Simulation summary

LiCo4Se4 (space group Pmm2, No. 25) by r2SCAN -> ħω_p (minimum over directions) 0.32 eV, largest principal value of the plasma frequency tensor 1.77 eV, Fermi velocity (RMS average) 1.42 10⁵ m/s, ρλ figure of merit 63.6 10⁻¹⁶ Ω m², minimum ρλ over the transport axes 23.1 10⁻¹⁶ Ω m², resistivity scaling figure of merit ρ_0 × λ (worst axis) 619.1 10⁻¹⁶ Ω m²
Sc4Ta3N5 (space group P-3m1) by r2SCAN -> ħω_p (minimum over directions) 1.76 eV, largest principal value of the plasma frequency tensor 3.12 eV, Fermi velocity (RMS average) 4.21 10⁵ m/s, ρλ figure of merit 29.5 10⁻¹⁶ Ω m², minimum ρλ over the transport axes 22.7 10⁻¹⁶ Ω m², resistivity scaling figure of merit ρ_0 × λ (worst axis) 73.2 10⁻¹⁶ Ω m²
Ta14Re2PdSe2 (space group I4/mmm, No. 139) by r2SCAN+rVV10 -> ħω_p (minimum over directions) 1.51 eV, largest principal value of the plasma frequency tensor 5.14 eV, Fermi velocity (RMS average) 5.21 10⁵ m/s, ρλ figure of merit 14.6 10⁻¹⁶ Ω m², minimum ρλ over the transport axes 10.1 10⁻¹⁶ Ω m², resistivity scaling figure of merit ρ_0 × λ (worst axis) 129.4 10⁻¹⁶ Ω m²
Cs3PdPb5Te (space group P21/m) by r2SCAN+rVV10 -> ħω_p (minimum over directions) 0.09 eV, largest principal value of the plasma frequency tensor 3.07 eV, Fermi velocity (RMS average) 4.87 10⁵ m/s, ρλ figure of merit 109.3 10⁻¹⁶ Ω m², minimum ρλ over the transport axes 39.4 10⁻¹⁶ Ω m², charge-current spin polarization P_j (majority spin positive) 0.0 %